rhombohedral Ru4Al3Si (ruthenium aluminum silicide) (R-3m) / DFT-r2SCAN / N_4d(EF) of Ru in states/(eV·Ru atom) 1.09 / N_3p(EF) of Al in states/(eV·Al atom) 0.13 / N_3p(EF) of Si in states/(eV·Si atom) 0.12
tetragonal Ag2Zn intermetallic (I4/mmm) / DFT-r2SCAN / N_4d(EF) of Ag in states/(eV·Ag atom) 0.038 / N_3d(EF) of Zn in states/(eV·Zn atom) 0.005
monoclinic Sr2CdPtO6 (strontium cadmium platinum oxide) (P21/c) / DFT-r2SCAN / N_4d(EF) of Sr in states/(eV·Sr atom) 0.083 / N_4d(EF) of Cd in states/(eV·Cd atom) 0.044 / N_5d(EF) of Pt in states/(eV·Pt atom) 1.56 / N_2p(EF) of O in states/(eV·O atom) 0.46
orthorhombic plutonium monosilicide (Pnma) / DFT-r2SCAN / N_6d(EF) of Pu in states/(eV·Pu atom) 0.21 / N_5f(EF) of Pu in states/(eV·Pu atom) 0.47 / N_3p(EF) of Si in states/(eV·Si atom) 0.079